DFT results

Crystal; Space group; Theory; Electron-phonon coupling constant λ
Rh3BiH; Pm-3m; linear response in r²SCAN; 0.45
GaPdSi; F-43m, no. 216; linear response in PBEsol; 0.66